Calculated properties

| formula | case | functional | remark | result |
|---|---|---|---|---|
| amorphous HfO2 with 6.7 OH per nm² | reaction O-H* + Mo(NMe2)4 → O-Mo(NMe2)3* + HNMe2 (Mo(NMe2)4 = tetrakis(dimethylamido)molybdenum), 1.19 nm² cell, gas at 10 Pa | transition-state theory on optB88-vdW//r²SCAN+rVV10 | r2SCAN+rVV10 missed its lab check on sticking probabilities; a spin crossing wasn't calculated; a structure isn't fully relaxed; its electronic state is in doubt; one patch of a glass that a learned potential made; the path was followed in a higher electronic state | log10 of the site-normalized net reaction rate in s⁻¹ at 150 °C, with competing channels neglected 4.2; log10 of the site-normalized net reaction rate in s⁻¹ at 250 °C, with competing channels neglected 4.1; log10 of the site-normalized net reaction rate in s⁻¹ at 350 °C, with competing channels neglected 3.1; log10 of the site-normalized net reaction rate in s⁻¹ at 450 °C, with competing channels neglected 1.9 |
| bare W(110) | reaction Hf(NMe2)4 → C8H23HfN4* + H* (by C-H scission; Hf(NMe2)4 = tetrakis(dimethylamido)hafnium) at a full inhibitor layer of phenol (bound by phenol → C6H5O* + ½ H2; 2.7 per nm²), less one molecule per cell,, 1.48 nm² cell | r²SCAN+rVV10 | not checked against measurements; an unconfirmed saddle; its electronic state is in doubt | activation barrier relative to the adsorbed state 0.65 eV |
| a-SiO2 (4.1 OH/nm²) | reaction O-[C3H9Si]* + NiCp2 → O-Ni(C5H5)* + [C3H9Si]C5H5 (NiCp2 = bis(cyclopentadienyl)nickel) at a full inhibitor layer of (dimethylamino)trimethylsilane (bound by SiMe3(NMe2) + H* → SiC3H9* + C2H7N; 2.8 per nm²), 1.45 nm² periodic slab model | r²SCAN+rVV10 | not checked against measurements; its electronic state is in doubt; one patch of a glass that a learned potential made; the slab has a lower form | final-state energy with products adsorbed, relative to reactants at infinite separation 2.01 eV |
| clean TiN(100) | reaction [C2H2N3]* + Mo(CO)6 → [C2H2N3]Mo(CO)5* + CO at a full inhibitor layer of 1,2,4-triazole (bound by triazole → C2H2N3* + ½ H2; 5.6 per nm²), 1.78 nm² periodic slab model | r²SCAN+rVV10 | not checked against measurements; from a constrained structure, not a true saddle | energy of the transition state with respect to the separated reactants 0.57 eV; activation barrier relative to the adsorbed state 1.24 eV |
| clean Ru(0001) surface | reaction Ru(tmm)(CO)3 → C7H5O3Ru* + H* (by C-H scission; Ru(tmm)(CO)3 = tricarbonyl(trimethylenemethane)ruthenium) at a full inhibitor layer of butyl(dimethylamino)dimethylsilane (bound by SiMe2(nBu)(NMe2) → SiC8H20N* + ½ H2; 1.9 per nm²), supercell area 1.57 nm², p_gas = 10 Pa | transition-state theory on rev-vdW-DF2//r²SCAN+rVV10 | not checked against measurements; a higher saddle may lie on the way; from a constrained structure, not a true saddle; the inhibitors move aside, over an unknown barrier; the rate leaves out the wait in a deeper state, so may be far too fast; the top may be a constrained point on the way into the layer; with estimated vibrations | log10(k/s⁻¹) from the adsorbed state at 250 °C 8.9 |